crystal & system & functional & remark & transition level above valence band of 4H-SiC (-1/-2) [eV] \\
\hline
substitutional silicon on the carbon site in the vicinity of the polar-face 4H-SiC/SiO$_{2}$ interface & SiO$_{2}$ on C-face 4H-SiC(000$\bar{1}$), interface 2, 3.0 Å deep in the 4H-SiC, site with 4 Si neighbours & HISS & one site in one model; a metastable level in HSE06; the same calculation in HSE06 missed its lab check & 3.42 \\